Simulation summary

Compound; Space group; Case; experiment; Theory; Remark; Result
SnO₂ (tin oxide); -; nanosheet; -; DFT-r2SCAN; without LO-TO splitting; highest phonon wavenumber at q = 0 (without LO–TO splitting) 561 cm-1
tetragonal ordered HgSe₀.₅Te₀.₅; P-4m2; -4.5% uniaxial strain parallel to [001]; -; DFT (LDA); -; calculated bandgap energy 0.00 eV
perovskite CsCdF₃; -; -; -; PBEsol+D3(BJ); -; average electron effective mass 0.39 m_0
monoclinic HgCoF₅ (mercury cobalt fluoride); P2₁/c; -; -; DFT-r2SCAN; -; maximum site-projected spin moment 3.190 μ_B
monoclinic In₂HfSiO₇; Cm; -; -; DFT-PBEsol; -; "density 6.120 g/cm³; average nearest-neighbor distance 1.832 Å; unit cell dimension a 6.598 Å; cell length b 8.814 Å; cell length c 5.211 Å; cell angle beta (conventional cell) 101.0 degrees"
trigonal ordered W₀.₅Mo₀.₅SSe; P3m1; (0001) in-plane biaxial strain of -2%; -; PET-OMat-S+D3(BJ) (machine-learned potential); without LO-TO splitting; highest phonon wavenumber at q = 0 (without LO–TO splitting) 447 cm-1
1T-HfSe₂; -; -; -; optB88-vdW; without LO-TO splitting; highest phonon wavenumber at q = 0 (without LO–TO splitting) 220 cm-1
SnSi2; Imm2; -; -; rev-vdW-DF2; -; atomic volume 25.2 Å³ per atom
ordered In₀.₅Ga₀.₅S₀.₅Se₀.₅; -; nanosheet, uniaxial strain ε_yy = +2.4%, y in-plane and ⊥ shortest lattice vector; -; DFT-r2SCAN; -; IP 6.30 eV
YbPd2Pb2; I4/mmm; -; -; DFT-PBEsol; without LO-TO splitting; highest phonon wavenumber at q = 0 (without LO–TO splitting) 170 cm-1
Ni2PbSn2O8; R-3m; -; -; PBE+U; -; maximum site-projected spin moment 1.800 μ_B
Cr3CoS4Br4; -; sheet; -; DFT-r2SCAN; -; IP 6.27 eV
rhombohedral CaRu₂TiO₆ (calcium ruthenium titanium oxide); R32; -; -; DFT-PBE; -; net magnetic moment μ 0.18 μ_B/atom
Sn3N4; I-43d; at 20 GPa; Sn3N4 (γ, spinel, Fd-3m) at ambient pressure: band gap 1.6 eV (direct, approximate); r2SCANh; -; calculated bandgap energy 2.39 eV
K4PbTe3; I4/mcm; -; -; DFT-r2SCAN; -; "density 4.212 g/cm³; average nearest-neighbor distance 3.285 Å; unit cell dimension a 9.328 Å; cell length c 13.53 Å; average distance from the K site to its 9 nearest neighbors 3.712 Å"
Ag7Mg; P-6m2; -; -; DFT-PBEsol; -; "density 9.634 g/cm³; average nearest-neighbor distance 2.871 Å; unit cell dimension a 5.747 Å; cell length c 4.696 Å; average distance from the Ag site to its 12 nearest neighbors 2.874 Å"